Simulation summary

formula, case, functional, result
gaseous Si(NHtBu)(OMe)3, -, PBE0-D3(BJ), Si-N distance (centre to ligand) 1.695 Å; Si-O distance (centre to ligand) 1.630 Å; intrinsic atomic orbital charge on the central Si 1.74 e; Bader charge on the central Si 3.25 e
"transition state 2 of the Si(NH2)2F-NHSiH3 + HF2⁻ reaction in water (Si-N cleavage, silicon nitride cluster model)", "no further explicit waters, etchant at 1 mol/L, associative path; at this point: H transfer", B3LYP-D4/C-PCM, Si-N distance (bond to the leaving group) 1.779 Å; magnitude of the imaginary frequency 434 cm-1